Si2CN4 (Aea2), Hf on Si's site; r2SCAN; Bader charge on Hf for defect charge state q = 0: 2.46 e; Bader charge on Hf for defect charge state q = -2: 2.49 e
fluorinated m-HfO2(-111) with 18.3 F/nm², top Hf atom (originally bonded to 6 F; already out on the surface, 6.3 Å from its lattice site) carrying 2 Cl (the surface has 2 F fewer), reconstructed surface, 1.31 nm² cell; r2SCAN+rVV10 (remark: the surface has many rebuilt forms, and lower ones may exist; the surface is metastable, as it has a lower form); QTAIM charge of the Hf atom: 2.69 e; net Bader charge of all ligands: -1.23 e; outward displacement of the Hf atom: 0.01 Å; minimum Hf-surface bond length: 2.17 Å; number of surface atoms still bonded to the Hf atom: 3
HfF4 (100) with one HfF4 unit added, added Hf atom (originally bonded to 6 F) carrying 2 CO, 1.52 nm² supercell; r2SCAN+rVV10; QTAIM charge of the Hf atom: 2.85 e; net Bader charge of all ligands: 0.14 e; outward displacement of the Hf atom: -0.05 Å; minimum Hf-surface bond length: 1.97 Å; number of surface atoms still bonded to the Hf atom: 4
ordered ZnSe0.25S0.75 (P-43m), point defect Hf_Zn, ordered alloy; r2SCAN; Bader charge on Hf for defect charge state q = +2: 2.17 e; Bader charge on Hf for defect charge state q = +1: 1.86 e; Bader charge on Hf for defect charge state q = 0: 1.95 e